Calculated properties

Within G0W0@r2SCAN, with the vacuum from r2SCAN, Ga₂Sr₃O₆ (001) [I4/mmm, no. 139] is found to have an ionisation energy by G0W0 of 5.62 eV and an electron affinity by G0W0 of 2.21 eV.